[TASK on r2SCAN geometries] MgZnO2 (Pmc21) with In on 3.12% of the Mg sites (6.6×10²⁰ cm⁻³), ordered alloy, periodic array of neutral dopants, at the undoped r2SCAN lattice, no spin-orbit coupling (remark: not checked against measurements): Fermi level above the conduction band edge (undoped host with as many electrons in jellium) = 0.691 eV